Simulation summary

reaction Ni(iPr-amd)* → Ni* + iPr-amd* on Al-terminated NiAl(100), iPr-amd: N,N'-diisopropylacetamidinate
functional: r2SCAN+rVV10//rev-vdW-DF2
remark: the same calculation in rev-vdW-DF2 missed its lab check; no saddle was found on the path
energy of the proposed path's top above the adsorbed reactant: 0.85 eV

surface reaction Hf(NH2)I_ads → Hf(NH2)_ads + I_ads on HfN(100), Hf/N termination
functional: optB88-vdW//rev-vdW-DF2
remark: the same calculation in rev-vdW-DF2 missed its lab check; close to its periodic image, so may depend on the cell's size; no saddle was found on the path; the top lies below the separated reactants or products
energy of the proposed path's top above the adsorbed reactant: 0.71 eV